Computed values

According to DFT (r2SCAN), an O atom (bonded to 2 In and 1 Zn; 3.86 Å from the defect) at interstitial H (charge -1; as H on metal; nearest metals In at 1.8 Å, In at 1.9 Å, Zn at 2.8 Å, Zn at 3.0 Å and Zn at 3.3 Å) in amorphous InGaZnO4 of low density (5.24 g/cm³) (remark: such values missed their lab check; a learned potential made the glass; usually not the lowest form at this charge; includes a lasting rearrangement of the glass) has a quadrupole coupling C_Q of ¹⁷O of 4.95 MHz and a field-gradient asymmetry η of 0.54.